Relaxed structures from a DFT study of a vacancy of Ge next to interstitial F in Ge (Fd-3m); at the measured lattice

They can include metastable forms, forms that only their symmetry keeps from distorting, and reference structures, such as a clean host or a free molecule. Many lattices were held, and may come from another functional. Learned potentials proposed many of the starting structures, and made any amorphous part.

A supercell with the defect (1 F and 63 Ge atoms, charge -1, net moment 2 μB), relaxed in r2SCAN:
64
Lattice="-11.3141 0.0001 0 -0.0001 11.3155 0 0 0 -11.3156" pbc="T T T"
Ge -10.622 0.692 -10.597
Ge -4.962 0.735 -10.594
Ge -7.769 3.543 -10.621
Ge -2.103 3.552 -10.588
Ge -10.596 6.344 -10.644
Ge -4.925 6.378 -10.634
Ge -2.124 9.198 -10.599
Ge -7.854 9.187 -10.534
Ge -6.38 2.133 -9.167
Ge -0.745 2.068 -9.16
Ge -9.192 4.936 -9.199
Ge -3.537 4.963 -9.194
Ge -6.344 7.774 -9.2
Ge -0.675 7.767 -9.22
Ge -3.533 10.64 -9.188
Ge -9.265 10.589 -9.126
Ge -7.795 0.693 -7.765
Ge -10.59 3.484 -7.796
Ge -4.927 3.533 -7.765
Ge -7.745 6.346 -7.794
Ge -2.099 6.367 -7.796
Ge -4.896 9.175 -7.774
Ge -2.061 0.577 -7.677
Ge -10.682 9.19 -7.711
Ge -3.491 2.101 -6.377
Ge -0.677 4.932 -6.405
Ge -9.17 7.771 -6.403
Ge -6.354 10.582 -6.383
Ge -9.23 2.068 -6.326
Ge -6.314 4.984 -6.343
Ge -3.275 7.967 -6.343
Ge -0.977 10.192 -6.107
Ge -10.717 0.578 -5.013
Ge -4.977 0.736 -4.976
Ge -7.784 3.542 -4.971
Ge -2.112 3.554 -4.962
Ge -10.58 6.35 -4.987
Ge -4.83 6.489 -5.037
Ge -7.789 9.198 -4.952
F -2.91 9.413 -4.024
Ge -0.708 7.934 -3.778
Ge -0.701 2.103 -3.58
Ge -3.506 5.024 -3.573
Ge -6.336 7.797 -3.567
Ge -6.367 2.156 -3.532
Ge -9.186 4.954 -3.54
Ge -9.203 10.64 -3.549
Ge -3.801 10.777 -3.253
Ge -4.915 3.583 -2.156
Ge -7.756 6.381 -2.15
Ge -2.046 6.479 -2.234
Ge -10.614 9.185 -2.175
Ge -7.795 0.736 -2.118
Ge -2.104 0.76 -2.076
Ge -10.623 3.535 -2.147
Ge -5.11 9.194 -1.966
Ge -0.734 4.981 -0.758
Ge -9.222 2.133 -0.698
Ge -3.545 2.172 -0.686
Ge -6.352 4.961 -0.726
Ge -9.192 7.776 -0.73
Ge -3.512 7.798 -0.737
Ge -0.7 10.586 -0.72
Ge -6.482 10.637 -0.598

A supercell with the defect (1 F and 63 Ge atoms, charge -1, net moment 2 μB), relaxed in HSE06:
64
Lattice="-11.3141 0.0001 0 -0.0001 11.3155 0 0 0 -11.3156" pbc="T T T"
Ge -10.619 0.696 -10.598
Ge -4.959 0.732 -10.6
Ge -7.776 3.539 -10.613
Ge -2.105 3.546 -10.589
Ge -10.598 6.346 -10.642
Ge -4.932 6.374 -10.624
Ge -2.125 9.194 -10.601
Ge -7.849 9.19 -10.536
Ge -6.374 2.13 -9.173
Ge -0.739 2.069 -9.16
Ge -9.193 4.94 -9.195
Ge -3.536 4.958 -9.193
Ge -6.344 7.778 -9.193
Ge -0.676 7.766 -9.222
Ge -3.529 10.639 -9.196
Ge -9.258 10.596 -9.13
Ge -7.792 0.697 -7.766
Ge -10.596 3.489 -7.789
Ge -4.93 3.53 -7.765
Ge -7.748 6.348 -7.788
Ge -2.097 6.365 -7.797
Ge -4.901 9.192 -7.776
Ge -2.063 0.576 -7.682
Ge -10.672 9.185 -7.722
Ge -3.49 2.101 -6.378
Ge -0.681 4.933 -6.398
Ge -9.171 7.771 -6.4
Ge -3.284 7.965 -6.358
Ge -6.357 10.589 -6.377
Ge -9.23 2.068 -6.329
Ge -6.311 4.983 -6.344
Ge -0.962 10.192 -6.131
Ge -10.717 0.571 -5.013
Ge -4.979 0.742 -4.972
Ge -7.786 3.541 -4.968
Ge -2.117 3.55 -4.957
Ge -10.583 6.353 -4.984
Ge -4.834 6.486 -5.029
Ge -7.787 9.194 -4.95
F -2.906 9.441 -4.072
Ge -0.7 7.924 -3.753
Ge -0.699 2.1 -3.581
Ge -3.51 5.019 -3.569
Ge -6.339 7.79 -3.562
Ge -6.367 2.159 -3.531
Ge -9.188 4.952 -3.538
Ge -9.197 10.638 -3.55
Ge -3.795 10.773 -3.266
Ge -2.057 6.468 -2.222
Ge -10.611 9.198 -2.166
Ge -7.791 0.731 -2.119
Ge -2.108 0.76 -2.078
Ge -10.622 3.529 -2.145
Ge -4.925 3.587 -2.149
Ge -7.764 6.377 -2.143
Ge -5.102 9.19 -1.974
Ge -0.728 4.975 -0.756
Ge -9.215 2.13 -0.702
Ge -3.546 2.174 -0.693
Ge -6.36 4.961 -0.716
Ge -9.193 7.78 -0.727
Ge -3.517 7.792 -0.731
Ge -0.703 10.594 -0.715
Ge -6.472 10.634 -0.605

A supercell with the defect (1 F and 63 Ge atoms, charge -1, net moment 2 μB), relaxed in PBEsol:
64
Lattice="-11.3141 0.0001 0 -0.0001 11.3155 0 0 0 -11.3156" pbc="T T T"
Ge -10.62 0.685 -10.599
Ge -4.951 0.733 -10.604
Ge -7.771 3.54 -10.617
Ge -2.097 3.559 -10.598
Ge -10.597 6.347 -10.643
Ge -4.925 6.382 -10.635
Ge -2.124 9.193 -10.598
Ge -7.863 9.183 -10.527
Ge -6.38 2.123 -9.168
Ge -0.759 2.064 -9.163
Ge -9.197 4.938 -9.192
Ge -3.534 4.961 -9.201
Ge -6.339 7.782 -9.185
Ge -0.686 7.761 -9.207
Ge -3.531 10.642 -9.175
Ge -9.284 10.582 -9.105
Ge -7.789 0.684 -7.763
Ge -10.588 3.469 -7.799
Ge -4.925 3.532 -7.774
Ge -7.742 6.345 -7.791
Ge -2.129 6.371 -7.775
Ge -2.016 0.549 -7.663
Ge -10.701 9.188 -7.688
Ge -4.866 9.161 -7.745
Ge -3.477 2.101 -6.392
Ge -0.67 4.935 -6.414
Ge -9.181 7.763 -6.395
Ge -6.348 10.574 -6.375
Ge -9.231 2.063 -6.315
Ge -6.304 4.991 -6.338
Ge -3.183 8.03 -6.271
Ge -1.046 10.099 -6.036
Ge -10.729 0.55 -5.053
Ge -4.797 6.51 -5.073
Ge -4.972 0.749 -4.981
Ge -7.776 3.545 -4.978
Ge -2.104 3.557 -4.967
Ge -10.597 6.353 -4.96
Ge -7.792 9.193 -4.949
F -2.931 9.424 -4.004
Ge -0.786 8.005 -3.89
Ge -0.685 2.102 -3.594
Ge -3.505 5.043 -3.575
Ge -6.331 7.787 -3.575
Ge -6.363 2.164 -3.535
Ge -9.182 4.95 -3.543
Ge -9.216 10.643 -3.547
Ge -3.827 10.805 -3.226
Ge -2.002 6.504 -2.274
Ge -4.91 3.598 -2.163
Ge -7.757 6.384 -2.151
Ge -10.648 9.166 -2.211
Ge -7.785 0.733 -2.125
Ge -2.099 0.776 -2.075
Ge -10.613 3.533 -2.146
Ge -5.118 9.182 -1.958
Ge -0.736 4.992 -0.77
Ge -9.219 2.123 -0.697
Ge -3.545 2.185 -0.693
Ge -6.359 4.964 -0.72
Ge -9.209 7.784 -0.735
Ge -3.504 7.787 -0.748
Ge -0.703 10.581 -0.726
Ge -6.491 10.632 -0.588

A supercell with the defect (1 F and 63 Ge atoms, charge -1, net moment 2 μB), relaxed in RPBE:
64
Lattice="-11.3141 0.0001 0 -0.0001 11.3155 0 0 0 -11.3156" pbc="T T T"
Ge -10.622 0.684 -10.603
Ge -4.95 0.736 -10.605
Ge -7.77 3.539 -10.618
Ge -2.096 3.564 -10.596
Ge -10.595 6.344 -10.647
Ge -4.923 6.382 -10.64
Ge -2.125 9.195 -10.598
Ge -7.876 9.182 -10.512
Ge -6.379 2.124 -9.166
Ge -0.761 2.059 -9.164
Ge -9.197 4.937 -9.193
Ge -3.54 4.962 -9.198
Ge -6.336 7.78 -9.188
Ge -0.682 7.761 -9.211
Ge -3.53 10.646 -9.174
Ge -9.295 10.587 -9.094
Ge -7.785 0.683 -7.761
Ge -10.585 3.462 -7.803
Ge -4.923 3.528 -7.77
Ge -7.738 6.342 -7.793
Ge -2.124 6.369 -7.782
Ge -2.01 0.542 -7.654
Ge -10.714 9.192 -7.675
Ge -4.859 9.154 -7.747
Ge -3.469 2.099 -6.392
Ge -0.667 4.932 -6.419
Ge -9.176 7.764 -6.4
Ge -6.344 10.568 -6.377
Ge -9.228 2.06 -6.313
Ge -6.297 4.994 -6.335
Ge -3.167 8.034 -6.274
Ge -1.061 10.087 -6.015
Ge -10.735 0.544 -5.059
Ge -4.788 6.52 -5.078
Ge -4.972 0.751 -4.987
Ge -7.778 3.551 -4.978
Ge -2.104 3.562 -4.966
Ge -10.592 6.351 -4.969
Ge -7.792 9.195 -4.947
F -2.963 9.403 -3.985
Ge -0.779 8.01 -3.906
Ge -0.685 2.099 -3.601
Ge -3.502 5.048 -3.578
Ge -6.326 7.787 -3.579
Ge -6.362 2.168 -3.538
Ge -9.186 4.953 -3.538
Ge -9.215 10.647 -3.548
Ge -3.847 10.817 -3.207
Ge -1.998 6.515 -2.283
Ge -4.907 3.602 -2.167
Ge -7.753 6.384 -2.154
Ge -10.644 9.161 -2.216
Ge -7.783 0.737 -2.126
Ge -2.094 0.777 -2.077
Ge -10.617 3.53 -2.148
Ge -5.134 9.18 -1.942
Ge -0.739 4.995 -0.777
Ge -3.501 7.788 -0.752
Ge -9.22 2.125 -0.697
Ge -3.542 2.189 -0.693
Ge -6.358 4.961 -0.722
Ge -9.206 7.783 -0.738
Ge -0.702 10.575 -0.73
Ge -6.506 10.636 -0.572
